Calculations on an atomically thin sheet of orthorhombic Sn2SSe (space group #38) (4 layers thick) with rev-vdW-DF2 yield a cleavage energy of 0.50 J/m2.